When the reaction Si-O + CH3OH → Si-OCH3 + H-O of one molecule with one Si-O bond in amorphous SiO2 (at one 1.63 Å bond picked as typical, with the attacked Si bonded to 4 O, and the leaving O to 2 Si at an angle of 126° to the bond, in the product) is calculated with r²SCAN+rVV10 (remark: a learned potential made the glass), the distance between the attacked Si and the leaving O is 3.24 Å, the Si···O separation of the attacked centre and the guest molecule's O is 1.65 Å, the O(molecule)–H(transferred) distance is 1.51 Å and the d(O_leaving–H_transferred) is 0.99 Å.